crystal; space group; system; method; lowest optical phonon frequency at Γ (imaginary shown as negative) [cm-1]
Fe2CoPd; P4/mmm; -; EAM (force field); 150.6
tin monoxide; -; nanosheet, -1.6% in-plane biaxial strain; MACE-MPA-0 (machine-learned potential); 77.55
Ga2AlP3; I-4m2; +1.5% biaxial strain in the (001) plane, other dimensions held; MACE-MPA-0 (machine-learned potential); 92.62
MnZnO₂ (manganese zinc oxide); P3m1, no. 156; -; rigid-ion Morse (force field); 103.4